Calculated properties

crystal; case; functional; remark; transition-state energy (relative to the separated reactants) [eV]; shift of the transition-state energy by the inhibitor (inhibited less uninhibited surface, each at its best site) [eV]
amorphous HfO2 with 6.7 OH per nm²; "reaction O-H* + HfCl4 → O-HfCl3* + HCl at a full inhibitor layer of 1,3-dimethylimidazol-2-ylidene (bound by IMe + H* → C5H9N2*; 0.8 per nm²), 1.19 nm² cell"; HSE06-D3(BJ)//r²SCAN+rVV10; "not checked against measurements; from a constrained structure, not a true saddle; one patch of a glass that a learned potential made; the products lie above the transition state"; -2.02; -0.26
clean W(110) surface; "reaction AlMe2(OiPr) → AlC4H10O* + CH3* (AlMe2(OiPr) = isopropoxodimethylaluminium) at a full inhibitor layer of butanethiol (bound by BuSH → C4H9S* + ½ H2; 6.1 per nm²), cell footprint 1.48 nm²"; optB88-vdW//r²SCAN+rVV10; "not checked against measurements; the inhibitors move aside, over an unknown barrier; the top may be a constrained point on the way into the layer"; 3.38; 5.92